Calculated properties

Within RPBE, Mn4 cluster on Pt(111) (lowest form found, unreacted with the surface) (remark: the same calculation in r2SCAN+rVV10 missed its lab check) is found to have an energy gain per atom on clustering of isolated adatoms (positive if clustering is favourable) of -0.08 eV, an E_(N−1) + E1 − EN (adsorbed clusters and isolated adatom) of -0.14 eV, a per-atom atomization energy of the supported cluster, to free atoms and the bare surface of 3.45 eV and a ΔE of fission into supported clusters of size 2 and 2 of -0.03 eV.

the cleavage by aqueous HF of the Zr–N bond in a ZrF3-NH2 cluster modeling the oxidized surface of zirconium nitride (3 further explicit waters, etchant at 1 mol/L, a path on which the metal first binds the new group) was studied in ωB97M-V/C-PCM//B3LYP-D4 (remark: this method missed its lab check; includes the metal's uptake of water; the metal may hold too few waters), where its Gibbs free energy of the reactant complex relative to the separated reactants at 25 °C equals -166.2 kJ mol⁻¹, its Gibbs energy of activation for TS1 measured from the separated reactants (Zr-F formation and H transfer, 25 °C) equals -120.2 kJ mol⁻¹, its G_rel of the intermediate after coordination of a new non-water ligand to the metal and before bond cleavage (25 °C, reference: separated reactants) equals -206.1 kJ mol⁻¹, its Gibbs free energy change ΔG on going from the separated reactants to the second TS (Zr–N scission) at 25 °C equals -168.8 kJ mol⁻¹ and its Gibbs free energy of the product complex relative to the separated reactants at 25 °C equals -219.1 kJ mol⁻¹.

Within optB88-vdW//rev-vdW-DF2, the surface reaction CoH(PF3)4(ads) → Co(PF3)4(ads) + H(ads) on Co/Si-terminated CoSi(100) initially covered with 5.1 P adatoms per nm² (1.56 nm² cell) (remark: the same calculation in rev-vdW-DF2 missed its lab check on clean surfaces' barriers; the surface itself rearranges) is found to have a transition-state energy relative to the separately adsorbed products of 0.50 eV.

The etch step (*Ge)(*GeH)2GeH + Cl2(g) → (*Ge)(*GeH)GeHCl + *GeHCl (Cl2 breaking the Ge-Ge chain bond) on Ge(110), with one H on each top Ge atom (1.36 nm² cell) was studied in r2SCAN+rVV10, where its d(Ge–Cl), shorter of the two new bonds, product equals 2.19 angstrom and its length of the longer of the two newly formed Ge-Cl bonds in the product equals 2.19 angstrom.